Calculated properties

TiNb₂WCo₂ intermetallic (space group #107), -1.5% (001) biaxial strain
functional: HSE06
average volume per atom: 14 Å³/atom

Ru₄Cu intermetallic (space group #71), +1.2% (001) biaxial strain
functional: PBEsol
density of states N(E) averaged over approximately E_F ± 0.2 eV: 1.059 states/eV per atom
E_strained − E_unstrained: 6.871 meV atom⁻¹
half-trace of the in-plane stress tensor (compression negative): 6.800 GPa

KScSSe (space group #160)
functional: PBEsol
computed E_gap: 1.3 eV

Ru4Si3Ge (space group R3), +2.4% uniaxial strain along [1-100]
functional: r2SCANh
remark: doubtful
computed lowest direct bandgap: 0.693 eV

chlorine (space group #14)
functional: SevenNet-l3i5+D3(BJ) (machine-learned potential)
remark: doubtful: it relaxed to a cell whose proportions differ from the given one's by over 8%
Hill shear modulus: 2.90 GPa
E_VRH: 7.51 GPa
Poisson's ratio from the Hill-averaged bulk and shear moduli: 0.297

InGa4N5 (space group Cm), at 6 GPa
functional: r2SCAN
lattice parameter a: 10.69 Å
lattice parameter b: 3.213 Å
cell length c: 7.905 Å
mass per unit volume: 6.516 g/cc
average distance from each atom to its closest neighbor: 1.947 Å
minimum distance from Ga to its nearest neighbors: 1.912 Å

tin platinum selenide (Sn₃Pt₂Se₁₀) (space group #164), -2% (0001) biaxial strain
functional: r2SCAN+D3(BJ)
E_strained − E_unstrained: 9.369 meV atom⁻¹
half-trace of the in-plane stress tensor (compression negative): -3.183 GPa

In₂CN₂O₂ (space group #194)
functional: BEEF-vdW
second-order elastic constant C33: 176.5 GPa
second-order elastic constant C44: 14.87 GPa
Poisson's ratio from the Hill-averaged bulk and shear moduli: 0.431
aggregate compressional wave velocity V_P: 5.141 km s⁻¹
transverse elastic wave velocity in the polycrystal: 1.787 km s⁻¹
Θ_D (elastic): 256.6 K